Task: estimate the DFT (PBEsol) result for Al1 B4 N5 (R3m).
Answer: atomic volume 6.7 Å3/atom

Q: What does TASK give for Ca1 Cl1 Li1 Se1 (R3m)?
A: The theoretical minimum direct energy gap is 5.684 eV.

Q: What does DFT (PBEsol) give for Be1 Ca1 S4 Zn2 (P3m1) (remark: without LO-TO splitting)?
A: The highest-frequency Γ mode without LO–TO splitting is 585 cm⁻¹.

Q: What does DFT (PBEsol) give for Al1 Hf1 Zr6 (P$\bar{6}$m2)?
A: The bulk modulus is 101 GPa.

Task: estimate the DFT (PBEsol) result for Y2Ir2Li (Immm).
Answer: electronic density of states near the Fermi level (within about 0.2 eV) 0.424 states/eV per atom, G$_{Hill}$ 37.75 GPa, Young's modulus (Voigt–Reuss–Hill average) 100.4 GPa, direction-averaged Drude plasma frequency 4.096 eV, direction-averaged resistivity scaling figure of merit (ρ$_{0λ}$) 17.86 10⁻¹⁶ Ω m² and polycrystalline Poisson's ratio ν (Hill average) 0.329

Q: What does vdW-DF3-opt1 give for Nb2 Sn1 Ti1 (Ama2)?
A: The theoretical energy gap is 0.00 eV.

Q: What does LAK give for Al5 As2 N1 P1 Sb1 (Cm) (remark: doubtful: it includes the strain energy of another functional's geometry)?
A: The mixing energy relative to Al$_5$NAs$_3$Sb and Al$_5$NP$_3$Sb in the Cm structure is -1.749 meV atom⁻¹.

Q: What does DFT (PBEsol) give for Ca1 Ni4 O8 (R$\bar{3}$m) ((0001) plane strained biaxially by +0.5%)?
A: The atomic volume is 11.8 Å3/atom.

Task: estimate the hybrid DFT (HSE06) result for Ga1 N2 Sc1 (P2/m) ((100) plane strained biaxially by +1.2%).
Answer: atomic volume 10.5 Å3/atom

Task: estimate the AM05 result for Mg1 Sc2 Zn1 (P4/mmm) (in the unit cell of Sc$_2$AgZn).
Answer: theoretical energy gap 0.00 eV

Q: What does DFT-LDA give for Se2 V3 (I4/mmm)?
A: The bulk modulus is 73 GPa.

Task: estimate the TASK result for Al2PSb (R3m) (+2.4% biaxial strain in the (0001) plane).
Answer: theoretical energy gap 1.59 eV

Task: estimate the AM05 result for In2 N4 Sc1 Y1 (P4mm).
Answer: theoretical minimum direct energy gap 0.568 eV

Task: estimate the hybrid DFT (HSE06) result for Mg1 Pb2 Sn1 Te4 (R3m) ((11$\bar{2}$0) plane strained biaxially by -1%).
Answer: atomic volume 31.5 Å3/atom

Q: What does r2SCAN+rVV10 give for Ru1 W3 (Fm$\bar{3}$m)?
A: The electronic density of states near the Fermi level (within about 0.2 eV) is 0.995 states/eV per atom and the mean magnitude of the group velocity on the Fermi surface is 4.296 10⁵ m/s.

Task: estimate the HSE06+D3(BJ) result for Ge2 S1 Se3 (Cm) ((001) plane strained biaxially by -1.2%).
Answer: atomic volume 26.3 Å3/atom

Task: estimate the hybrid DFT (HSE06) result for Ag2 Ge1 Li1 (Fm$\bar{3}$m).
Answer: theoretical energy gap 0.00 eV

Task: estimate the HISS+SOC result for Al1 N1 O4 (P2$_1$).
Answer: lowest zone-centre optic mode frequency (negative when imaginary) 70.29 cm⁻¹

Q: What does DFT (PBEsol) give for Cs1 Sc1 Te2 (R$\bar{3}$m)?
A: The lowest zone-centre optic mode frequency (negative when imaginary) is 55.38 cm⁻¹.

Q: What does PET-OMat-S (machine-learned potential) give for Pd1 Si2 Ti1 (Pmn2$_1$)?
A: The atomic volume is 14.5 Å3/atom.

Q: What does DFT (PBEsol) give for Ta3AlB8 (P6/mmm)?
A: The elastic constant C$_{33}$ is 404.7 GPa, the elastic constant C$_{44}$ is 114.7 GPa, the polycrystalline Poisson's ratio ν (Hill average) is 0.238, the v$_L$ (polycrystal) is 6.910 km s⁻¹, the transverse elastic wave velocity in the polycrystal is 4.052 km s⁻¹ and the Θ$_D$ (elastic) is 644.0 K.

Task: estimate the hybrid DFT (HSE06) result for C1 Mg1 N2 (R$\bar{3}$m).
Answer: theoretical energy gap 5.08 eV

Q: What does DFT-LDA give for Ge3 Si1 (Pmma) ((010) plane strained biaxially by +3%)?
A: The atomic volume is 22.2 Å3/atom.

Q: What does MACE-MPA-0 (machine-learned potential) give for Hf1 Mg1 O6 Sc2 (R$\bar{3}$)?
A: The E$_f$ is -3.44 eV/atom.